1. vacuum-separated HfO2 (111) slab containing 5 cation layers and constructed from the monoclinic structure (space group P21/c), HF adsorbed on both faces, 4 per 49 Å² on each: r²SCAN+rVV10 (remark: the same calculation in HSE06 missed its lab check; sensitive to the arrangement of H; the k-mesh can miss a band edge) ionisation energy from the bulk band edge (mean of both faces) 7.84 eV
2. gas-phase reaction InH2(nPr) → InH + C3H8: PBE0-D3(BJ) (remark: not checked against measurements) ΔH‡ (298 K), one step 202.2 kJ/mol, molar entropy of activation for one step at 298 K and 1 bar -8 J/(mol K)
3. gaseous C3F8⁻, doublet, much stretched, anion of: octafluoropropane: ωB97X-D3(BJ) (remark: the ion is at best metastable) lowest F Hirshfeld atomic charge -0.49 e, highest q_Hirshfeld among the F atoms -0.10 e, lowest C Hirshfeld atomic charge -0.09 e, highest q_Hirshfeld among the C atoms 0.16 e, lowest Hirshfeld spin population among the fluorine atoms 0.01, highest Hirshfeld spin population among the fluorine atoms 0.29
4. Al in Fm-3m, isolated [100] wire in vacuum, 1.27 nm in diameter,, 32 atoms per unit cell: r²SCAN proportion of bulk bonds up to 3.38 Å long missing from the unrelaxed as-cut structure 22 %, share of atoms with fewer nearest neighbours than in the bulk (ideal cut) 62 %